Computed values

- tetragonal NaCuO (space group P4/mmm): DFT (PBE) formation energy per atom -0.91 eV atom⁻¹
- trigonal GaAlBP₃ (space group P3m1): DFT (PBE) formation energy per atom -0.24 eV atom⁻¹
- orthorhombic HfNb₃O₈ (space group Pmmm): MACE-MPA-0 (machine-learned potential) formation energy per atom -2.83 eV atom⁻¹
- orthorhombic YScInN₃ (space group Cmmm): PET-OMat-S+D3(BJ) (machine-learned potential) formation energy per atom -1.26 eV atom⁻¹
- tetragonal Ba₂ZrRuO₆ (space group P4/mmm): DFT (PBE) formation energy per atom -2.51 eV atom⁻¹
- rhombohedral Hg₂Zn₂SeTe₃ (space group R3m): PET-OMAD-S (machine-learned potential) formation energy per atom -0.27 eV atom⁻¹
- hexagonal BaTaS₃ (space group P6₃/mmc): PET-OMAD-S (machine-learned potential) formation energy per atom -1.55 eV atom⁻¹
- HgPbSSe (space group R3m): PET-MAD-S 1.6 (machine-learned potential) formation energy per atom -0.38 eV atom⁻¹
- orthorhombic ZrSi₃CGe₃ (space group Pmm2): DFT-LDA (remark: doubtful: it includes the strain energy of another functional's geometry) formation energy per atom 0.10 eV atom⁻¹
- AlAg (space group C2/m): PET-OMat-S (machine-learned potential) formation energy per atom -0.02 eV atom⁻¹
- Cd2SSe (space group Cm): DFT-LDA formation energy per atom -0.59 eV atom⁻¹
- HfZrSn2O8 (space group I-4): DFT (PBEsol) formation energy per atom -2.63 eV atom⁻¹
- rhombohedral MgZnSnSiO₆ (space group R3): MACE-MPA-0 (machine-learned potential) formation energy per atom -2.22 eV atom⁻¹
- monoclinic Sb₂Se₃ (space group C2/m): DFT-LDA formation energy per atom -0.19 eV atom⁻¹; vs expt.: Sb2Se3 (orthorhombic, Pnma): formation enthalpy = -127.6 kJ/mol (298 K)
- ScCu2GaO4 (space group P-31m): MACE-MPA-0 (machine-learned potential) formation energy per atom -1.96 eV atom⁻¹
- CaFe2OS2 (space group Pmmn): DFT (PBEsol) formation energy per atom -1.19 eV atom⁻¹